First-principles data

Formula & Symmetry & System & Theory & Theoretical band gap [eV] \\
\hline
CoRuTiP₂ & I-4m2 & at the lattice parameters of ScRuCoP₂ & HISS+SOC & 0.00 \\
WSrBa₂O₆ & C2/m & - & AM05 & 2.80 \\